First-principles data

## AuScO2 [R-3m, #166]
r2SCAN results
volume: 13.8 Å³ per atom

## NaScS2 [R-3m, #166]
r2SCAN+rVV10 results
density: 2.76 g/cm³
energy above competing phases: -174 meV/atom
cohesive energy: 4.91 eV/atom